DFT results

formula & space group & theory & remark & net magnetic moment [μB/atom] \\
\hline
Na4Sr2TiAs4 & Cmc21 & HSE & - & 0.00 \\
SrWN3 & P1 & r²SCAN+rVV10 & - & 0.00 \\
AgCd$_2$F$_6$Na & Pmc2$_1$ & r²SCAN+rVV10 & - & 0.00 \\
wurtz-stannite Ag2HgGeS4 & Pmn21 & HSE & - & 0.00 \\
potassium metavanadate & Pbcm & HSE & - & 0.00 \\
LiZr3Te6 & P-3m1 & r²SCAN+rVV10 & - & 0.00 \\
MgHfAl4 & F-43m & r²SCAN & - & 0.00 \\
CV$_3$ & Immm & r²SCAN & the magnetic order is undecided & 0.00 \\